* gaseous GaMe, name: methylgallium: ωB97M-V without VV10//ωB97X-D3(BJ) dipole moment 0.27 D
* gaseous ZnPh2: PBE0-D3(BJ) dipole moment 0.00 D, HOMO energy -7.22 eV, calculated HOMO-LUMO gap 6.44 eV, zero-point energy 474.9 kJ/mol, standard entropy at 298 K 440 J/(mol K), harmonic wavenumber of the strongest infrared band 722 cm-1
* gaseous Si(NMe2)(OMe), name: (dimethylamido)(methoxo)silicon: ωB97M-V without VV10//ωB97X-D3(BJ) dipole moment 0.69 D
* gaseous Cu(NMe2)2, name: bis(dimethylamido)copper: ωB97M-V without VV10//ωB97X-D3(BJ) dipole moment 0.00 D
* gaseous BCl2(Me-amd), name: dichloro(N,N'-dimethylacetamidinato)borane: ωB97M-V without VV10//ωB97X-D3(BJ) dipole moment 6.51 D
* gaseous Ti(mmp)2(OtBu)2, from the crystal with space group P212121, 4 formula units per primitive cell, hypothetical packing copied from the Hf analogue, an ordered model of a disordered crystal: rev-vdW-DF2 dipole moment 2.46 D, mean Ti-O bond length 2.031 Å
* Y + Xe system (two neutral atoms in free space), lowest-lying state found, taken as positive with the positive pole at Xe: scalar-relativistic r²SCAN dipole moment (1.4 Å apart) 0.19 D, dipole moment (1.5 Å apart) -0.85 D, dipole moment (1.6 Å apart) -0.89 D, dipole moment (1.8 Å apart) -0.38 D, dipole moment (2 Å apart) 0.61 D, dipole moment (2.2 Å apart) 2.00 D
* gaseous GaO, name: gallium monoxide: ωB97M-V without VV10//ωB97X-D3(BJ) dipole moment 3.87 D
* gaseous [MoEt4]2: PBE0-D3(BJ) (remark: a ground state's spin is unsure) dipole moment 0.04 D, HOMO energy -5.55 eV, calculated HOMO-LUMO gap 4.57 eV, zero-point energy 1339.3 kJ/mol, standard entropy at 298 K 881 J/(mol K), harmonic wavenumber of the strongest infrared band 3024 cm-1
* gaseous RuH2(CH2CHCHCH2)(CO)2: ωB97X-D3(BJ) (remark: a species has a lower, rearranged form) dipole moment 3.32 D
* an isolated pair of neutral Be and Re atoms, lowest electronic state found, positive if the Re end is positive: scalar-relativistic r²SCAN dipole moment (1.6 Å apart) 0.40 D, dipole moment (1.8 Å apart) 0.11 D, dipole moment (2 Å apart) 1.62 D
* As + Mo system (two neutral atoms in free space), lowest-lying state found, taken as positive with the positive pole at Mo: scalar-relativistic r²SCAN dipole moment (2.2 Å apart) 3.30 D
* Br + Hf system (two neutral atoms in free space), lowest-lying state found, taken as positive with the positive pole at Hf: scalar-relativistic r²SCAN dipole moment (0.35 Å apart) -0.43 D, dipole moment (0.4 Å apart) 1.71 D, dipole moment (0.45 Å apart) 3.90 D, dipole moment (0.5 Å apart) -1.63 D, dipole moment (0.6 Å apart) -1.75 D, dipole moment (0.7 Å apart) -2.06 D
* gaseous PtH(CH2CHCH2)2(NH2): ωB97X-D3(BJ) dipole moment 2.68 D
* an isolated pair of neutral Ne and Cs atoms, lowest electronic state found, positive if the Cs end is positive: scalar-relativistic r²SCAN dipole moment (2 Å apart) -0.33 D, dipole moment (2.2 Å apart) -0.63 D, dipole moment (2.4 Å apart) -0.85 D, dipole moment (2.6 Å apart) -0.99 D, dipole moment (2.8 Å apart) -1.06 D, dipole moment (3 Å apart) -1.05 D
* Ge + Lu system (two neutral atoms in free space), lowest-lying state found, taken as positive with the positive pole at Lu: scalar-relativistic r²SCAN dipole moment (1.4 Å apart) 2.25 D, dipole moment (1.5 Å apart) 2.20 D, dipole moment (1.6 Å apart) 2.24 D, dipole moment (1.8 Å apart) 2.97 D, dipole moment (2 Å apart) 4.15 D, dipole moment (2.2 Å apart) 3.32 D
* an isolated pair of neutral Na and Y atoms, lowest electronic state found, positive if the Y end is positive: scalar-relativistic r²SCAN dipole moment (3 Å apart) -0.54 D
* gaseous AlMe2(SiH3): PBE0-D3(BJ) dipole moment 1.33 D, HOMO energy -7.12 eV, calculated HOMO-LUMO gap 5.72 eV, zero-point energy 248.3 kJ/mol, standard entropy at 298 K 398 J/(mol K), harmonic wavenumber of the strongest infrared band 740 cm-1
* gaseous CH3NC(CH3)N(CH3)SiH2SiH3: ωB97X-D3(BJ) dipole moment 3.74 D
* gaseous Al(mmp)3, mmp: 1-methoxy-2-methyl-2-propoxo: PBE0-D3(BJ) dipole moment 2.15 D, HOMO energy -6.68 eV, calculated HOMO-LUMO gap 6.43 eV, zero-point energy 1261.9 kJ/mol, standard entropy at 298 K 733 J/(mol K), harmonic wavenumber of the strongest infrared band 3044 cm-1
* Ca + Ru system (two neutral atoms in free space), lowest-lying state found, taken as positive with the positive pole at Ru: scalar-relativistic r²SCAN dipole moment (0.25 Å apart) 0.92 D, dipole moment (0.3 Å apart) 0.74 D, dipole moment (0.35 Å apart) -1.36 D, dipole moment (0.4 Å apart) -1.67 D, dipole moment (0.45 Å apart) -3.99 D, dipole moment (0.5 Å apart) -4.63 D
* gaseous ZnEt(CF3), name: ethyl(trifluoromethyl)zinc: ωB97M-V without VV10//ωB97X-D3(BJ) dipole moment 3.24 D
* gaseous Ga(iPr-amd)3, iPr-amd: N,N'-diisopropylacetamidinato: PBE0-D3(BJ) dipole moment 0.15 D, HOMO energy -5.29 eV, calculated HOMO-LUMO gap 5.05 eV, zero-point energy 1931.1 kJ/mol, standard entropy at 298 K 959 J/(mol K), harmonic wavenumber of the strongest infrared band 1608 cm-1
* Mo + Rh system (two neutral atoms in free space), lowest-lying state found, taken as positive with the positive pole at Rh: scalar-relativistic r²SCAN dipole moment (1.3 Å apart) -1.10 D, dipole moment (1.4 Å apart) -1.12 D, dipole moment (1.5 Å apart) -1.15 D, dipole moment (1.6 Å apart) -1.24 D, dipole moment (1.8 Å apart) -1.51 D, dipole moment (2 Å apart) -0.66 D